At the r2SCAN level, substitutional N at the O site in low-density amorphous InGaZnO$_{4}$ (ρ = 4.75 g/cm³) (charge -1, as a nitride ion, with N bonded to Ga at 1.90 Å, Zn at 1.96 Å, Ga at 1.96 Å, In at 2.28 Å) (remark: a learned potential made the glass) shows a maximum harmonic wavenumber ν̃_max of the defect atoms, host held fixed of 636 cm^-1 and a net Bader charge of that nitrogen atom of -1.60 e.